Calculated properties

* Ca2SnSe3 (space group C2/c): r²SCAN ρ_calc 4.50 g/cc, E_hull (compound itself excluded from the hull) 39 meV/atom, cohesion energy 4.16 eV atom⁻¹
* ZrS3 (space group P2_1/m): r2SCAN+rVV10 ρ_calc 3.72 g/cc, E_hull (compound itself excluded from the hull) -92 meV/atom, cohesion energy 5.24 eV atom⁻¹; vs expt.: density = 3.66 g/cm³ (monoclinic, 298 K)
* Li2Zr3N4 (space group P3m1): PBEsol ρ_calc 5.86 g/cc, E_hull (compound itself excluded from the hull) 15 meV/atom, density of states at the Fermi level 0.16 per eV per atom
* Hf5N4Te4 (space group P2/m): PBEsol ρ_calc 9.81 g/cc, E_hull (compound itself excluded from the hull) 88 meV/atom, density of states at the Fermi level 0.11 per eV per atom
* MoSi2-type TaNi2: PBEsol ρ_calc 12.93 g/cc, E_hull (compound itself excluded from the hull) 10 meV/atom, density of states at the Fermi level 0.43 per eV per atom
* TiAl (space group C2/m): r²SCAN ρ_calc 3.86 g/cc, E_hull (compound itself excluded from the hull) 25 meV/atom, cohesion energy 4.56 eV atom⁻¹, density of states at the Fermi level 0.61 per eV per atom; vs expt.: TiAl (L1_0, P4/mmm): cohesive energy = 4.51 eV per atom; TiAl (P4/mmm): density = 3.91 g/cm³
* LaBi6SbS12 (space group P2_1/m): r2SCAN+rVV10 ρ_calc 6.35 g/cc, E_hull (compound itself excluded from the hull) 13 meV/atom, cohesion energy 3.65 eV atom⁻¹
* YAuO2 (space group R-3m): r²SCAN ρ_calc 8.00 g/cc, E_hull (compound itself excluded from the hull) 60 meV/atom, cohesion energy 5.75 eV atom⁻¹
* Bi6CdO4(PO4)4 (space group P-1): r²SCAN ρ_calc 7.20 g/cc, E_hull (compound itself excluded from the hull) -25 meV/atom, cohesion energy 4.69 eV atom⁻¹
* Gd2MgB4O10 (space group P2_1/c): r²SCAN ρ_calc 5.72 g/cc, E_hull (compound itself excluded from the hull) 12 meV/atom, cohesion energy 6.75 eV atom⁻¹
* Ca8Cd7As6Se6 (space group Cm): r²SCAN ρ_calc 5.00 g/cc, E_hull (compound itself excluded from the hull) 33 meV/atom, cohesion energy 3.40 eV atom⁻¹
* half-Heusler TiNiSn: r²SCAN ρ_calc 7.27 g/cc, E_hull (compound itself excluded from the hull) -144 meV/atom, cohesion energy 4.78 eV atom⁻¹; vs expt.: density = 7.14 g/cm³ (AgAsMg type, powder, X-ray density)